underdense amorphous InGaZnO$_4$ of density 5.24 g/cm³, O atom (bonded to 1 In, 1 Ga and 1 Zn; 3.39 Å from the defect) at an O vacancy (charge 0; the missing O was bonded to 2 In and 2 Zn; nearest metals In at 1.7 Å, Zn at 1.9 Å, In at 2.1 Å, Zn at 2.1 Å and Ga at 3.4 Å) / HSE06 on r2SCAN geometries (remark: such values missed their lab check; a learned potential made the glass; the sign means little, as η is near 1) / quadrupole coupling C_Q of ¹⁷O 3.33 MHz